Calculated properties

We ran r2SCAN on WReO6 [P4/mmm] and found that its incompressibility is 261 GPa. We ran r2SCAN on TiGeF6 [#1] and found that its incompressibility is 10 GPa. When Pt3Ag2Au4 [P-3m1] is calculated with r2SCAN+rVV10, the incompressibility is 190 GPa. We ran r2SCAN on Na4Li3Ag2Mg3Te8 [#1] and found that its incompressibility is 23 GPa. We ran r2SCAN on YScMg7Sn [#123] and found that its incompressibility is 43 GPa. We ran r2SCAN on RbHf2ZrNbN5 [#160] and found that its incompressibility is 179 GPa. We ran r2SCAN+U on Sr5V3O13 [P-3] and found that its incompressibility is 75 GPa. We ran r2SCAN+rVV10 on Ca2P2O7 [#15] and found that its incompressibility is 91 GPa. When Ba2HfSnO6 [#123] is calculated with r2SCAN, the incompressibility is 165 GPa. When RbV4O10 [#12] is calculated with r2SCAN, the incompressibility is 67 GPa. When Pb3CdRu4O14 [Pmna] is calculated with r2SCAN, the incompressibility is 154 GPa. When SiC [#62] is calculated with r2SCAN, the incompressibility is 220 GPa. In the lab, SiC (phase not stated) shows a bulk modulus of 213.1 GPa (ceramic, hot-pressed, sample density 3.177 g/cm3, ultrasonic). When Ca3IrN [#62] is calculated with r2SCAN, the incompressibility is 69 GPa. When CsCl-type DyMg is calculated with r2SCAN, the incompressibility is 42 GPa. We ran PBEsol on ReRuAlSi2 [#107] and found that its incompressibility is 232 GPa. When W18C19 [P-6] is calculated with r2SCAN, the incompressibility is 352 GPa.